Calculated properties

1. gas-phase ion-pair formation e⁻ + MoCp(CO) → Mo(CO)⁺ + Cp⁻ + e⁻: CCSD(T)//ωB97X-D3(BJ) (remark: not checked against measurements; some of this molecule's thresholds have a large triples correction; a ground state's spin is unsure) thermochemical threshold at 0 K 8.80 eV
2. monoclinic ZrO2 in P21/c, vacancy of O next to a vacancy of O, charge -1, spin 1/2, on the O site with 4 Zr at a mean 2.21 Å and the O site with 4 Zr at a mean 2.21 Å, about Ci symmetry, nucleus: Zr with 6 O at 2.05 to 2.29 Å, 3.36 Å from the atom with the most spin, mean of 2 alike: PBEsol on HSE06 geometries (remark: hardly checked against measurements for such a metal; much of the isotropic part may be the PAW potential's error; the isotropic part is numerically unsure by about 3 MHz; the orbital term is left out, and may be large; the isotropic part lacks core polarization) isotropic ⁹¹Zr HFCC 12.7 MHz
3. bare Rh(111), C atom (in C8H10O2Ru; bonded to 3 C and Ru; one of 2 alike) of the adsorbed product of the step Ru(dmbd)(CO)3 → Ru(dmbd)(CO)2* + CO* (dmbd = 2,3-dimethylbutadiene), coverage 1.01 per nm²: r2SCAN ΔSCF on r2SCAN+rVV10 geometries (remark: not checked against measurements; the product may have lower forms; a charge-transfer final state, so the main line may lie higher) core-level C 1s binding-energy shift (relative to C bonded to 3 C and Ru in gaseous Ru(dmbd)(CO)3, after adding the adsorbate-free surface's work function) -1.45 eV, final-state (screening) part of the C 1s shift (relative to C bonded to 3 C and Ru in gaseous Ru(dmbd)(CO)3, after adding the adsorbate-free surface's work function) -1.94 eV
4. pristine W(110), C atom (in C8H10O2Ru; bonded to O and Ru, and to 3 W of the surface; C-O 1.31 Å, C-Ru 2.03 Å, C-surface W 2.19 to 2.33 Å) of reacted tricarbonyl(2,3-dimethylbutadiene)ruthenium (split into C8H10O2Ru (on W) and CO (on W)), adsorption density 0.88 nm⁻²: PBEsol ΔSCF on r2SCAN+rVV10 geometries (remark: not checked against measurements; other products may be lower) shift in carbon 1s binding energy, after adding the work function of the surface without adsorbates, from that of carbon bonded to oxygen and ruthenium in Ru(dmbd)(CO)3 vapor -2.99 eV
5. a-Al2O3 (7.2 OH/nm²), reaction O-H* + MoCl5 → O-MoCl4* + HCl at a full inhibitor layer of methanethiol (bound by MeSH + OH* → CH3S* + H2O; 4.5 per nm²), less one molecule per cell,, 1.11 nm² surface unit cell: optB88-vdW//r2SCAN+rVV10 (remark: not checked against measurements; an unconfirmed saddle; one patch of a glass that a learned potential made; the slab has a lower form) transition-state energy referenced to the reactants at infinite separation 0.34 eV, activation barrier relative to the adsorbed state 2.09 eV, change in transition-state energy due to the inhibitor (inhibited − uninhibited, most favorable site on each) 1.57 eV
6. gaseous SiMe3Cl, name: chlorotrimethylsilane: ωB97M-V//ωB97X-D3(BJ) C(2p) character of the hole left by vertical ionisation 44 %, Cl(3p) character of the hole left by vertical ionisation 40 %, Si(3p) character of the hole left by vertical ionisation 6 %, H(1s) character of the hole left by vertical ionisation 5 %, rms radius of the orbital vacated by ionization without geometry relaxation 2.0 Å
7. a-InGaZnO4 (low density, 4.75 g/cc), hydroxyl's O at interstitial H (charge +1): LAK ΔSCF on r2SCAN geometries (remark: a learned potential made the glass; some sites aren't minima in HSE06; some sites include a lasting rearrangement of the glass) 1σ spread of the O 1s core-level binding-energy shift over 32 sites 0.33 eV
8. 4H-SiC in P63mc, Rh on Si's site, on the hexagonal site of Si, net spin 0 μB at charge +1 and 1 μB at charge 0: HSE06 + one-dimensional multiphonon theory (remark: from an extrapolated curve; other routes probably dominate; such values missed their lab check badly, and real capture can be far faster) electron capture cross section by direct multiphonon emission at 300 K for the defect in charge state +1 5.7e-20 cm², electron capture cross section by direct multiphonon emission at 150 K for the defect in charge state +1 5.8e-20 cm², electron capture cross section by direct multiphonon emission at 450 K for the defect in charge state +1 1.1e-19 cm², direct multiphonon electron capture coefficient at 300 K for the defect in charge state +1 1.1e-12 cm³/s, Ea of the electron capture cross section around 300 K, defect initially in charge state +1 0.02 eV